DFT results

pristine copper (111) substrate, Si atom (bonded to 3 Cl, and to Cu of the surface) of intact adsorbed SiCl3, θ = 1.14 nm⁻² by r2SCAN+rVV10 -> smallest bond length d(Si–Cl) 2.06 angstrom, largest bond length d(Si–Cl) 2.12 angstrom, interatomic distance of the Si-Cu bond (adsorbate to substrate) 2.24 angstrom, vertical distance above the highest heavy atom of the adsorbate-free surface 2.1 angstrom